Computed values

Within HSE06, $\mathrm{Va_{N}}$ (q = 0) (site 1 of 4) in rhombohedral In$_{2}$GaAl$_{3}$N$_{6}$ (space group R3, #146) (48-atom cell) is found to have a computed widest DOS gap near the Fermi level E$_{F}$ of 3.009 eV and a computed occupied-unoccupied gap of 0.000 eV.

Within r2SCAN+rVV10, the (110) surface of Ti5WCo4 (space group P4/mmm) (4.3 Å film) is found to have a γ$_{surf}$ of 2.4 J/m².

$\mathrm{Va_{Mg}}$ (q = 0) (site 1 of 3) in monoclinic Mg$_{3}$Cd$_{2}$Zn$_{3}$O$_{8}$ (space group Cm, #8) (32-atom cell) was studied in PBEsol, where its net μ$_{spin}$ per cell equals 1.995 μB and its maximum local spin moment equals 0.337 μB.

A (11-20) film of SrPtAs (about 11 Å thick (on the ordered crystal's own axes), with Na for the outermost Sr) was studied in PBEsol, where its WF equals 4.3 eV.

the (100) orthorhombic Co$_{2}$PtNi$_{4}$ surface (space group Imm2, #44) (6.3 Å film) was studied in PBEsol, where its γ$_{surf}$ equals 2.6 J/m².

$\mathrm{S_{Se}}$ (q = 0) in monoclinic Pb$_{4}$S$_{2}$SeTe (space group Pm, #6) (32-atom cell) was studied in r2SCAN+rVV10, where its computed widest DOS gap near the Fermi level E$_{F}$ equals 0.463 eV and its computed occupied-unoccupied gap equals 0.463 eV.

Within HSE06, $\mathrm{Va_{Si}}$ (q = 0) (8-fold site) in hexagonal Nb$_{5}$Si$_{4}$ (space group P6$_{3}$/mcm, #193) (36-atom cell) is found to have a DOS within ~0.4 eV of E$_{F}$ of 0.378 states/eV per atom.

Within DD-RSH-CAM, cubic ThCoSb (space group F$\bar{4}$3m, #216) is found to have a computed widest DOS gap near the Fermi level E$_{F}$ of 0.890 eV and a computed occupied-unoccupied gap of 0.890 eV.

$\mathrm{Al_{As}}$ (q = 0) (site 5 of 7) in rhombohedral InGa$_{4}$Al$_{2}$As$_{7}$ (space group R3m, #160) (42-atom cell) was studied in PBEsol+D3 (remark: doubtful: the moment doesn't fit the electron count, so bands are partly filled on this k-mesh), where its net μ$_{spin}$ per cell equals 0.932 μB and its maximum local spin moment equals 0.070 μB.

Ti4MoAl3 (space group I4/mmm) was studied in PBEsol+DMFT, where its highest long-lived on-site d-electron moment in the paramagnetic (PM) phase equals 0.154 μB, its max. d-shell μ$_{inst}$ equals 1.674 μB and its effective mass enhancement equals 1.188.

Ir substituting for Ga in FeCo2Ga (space group Fm-3m) (1 in 8) was studied in r2SCAN, where its energy of substitution equals 0.6 eV.

Within r2SCAN, Mn3Pt12Ga (space group P4/mmm) (remark: doubtful) is found to have a net μ$_{spin}$ per cell of 13.38 μB.

A neutral Hg interstitial in Mg2HgZn2Te5 (space group Imm2) (30-atom cell) was studied in HSE06, where its computed widest DOS gap near the Fermi level E$_{F}$ equals 1.425 eV and its computed occupied-unoccupied gap equals 1.425 eV.

$\mathrm{Cl_{F}}$ (2-fold site) in tetragonal CaAg$_{5}$F$_{8}$ (space group I$\bar{4}$, #82) (1 in 16) was studied in PBEsol, where its energy of substitution equals 0.9 eV.

Within r2SCAN, a neutral Sr interstitial in Li2SrSe2 (space group P-3m1) (30-atom cell) is found to have a computed widest DOS gap near the Fermi level E$_{F}$ of 3.210 eV and a computed occupied-unoccupied gap of 0.000 eV.

the (0001) rhombohedral Pd$_{3}$Zn$_{2}$Al$_{2}$ surface (space group R$\bar{3}$m, #166) (20.4 Å film) was studied in r2SCAN-L, where its DOS within ~0.2 eV of E$_{F}$ equals 0.310 states/eV per atom.